Calculated properties

| Compound | Symmetry | Case | Functional | Remark | Initial-state part of the B 1s shift (relative to B on Si's site at charge -1) [eV] |
|---|---|---|---|---|---|
| 4H-SiC | P63mc | B on C's site next to Mg on Si's site, 4H polytype, charge -1, on the C site with 4 Si at 1.89 Å and the Si site with 4 C at 1.89 to 1.90 Å, atom: B with 3 Si at 1.91 to 1.92 Å and 1 Mg at 2.31 Å, part of the defect | r2SCAN ΔSCF | such values missed their lab check, which had only other elements | -1.42 |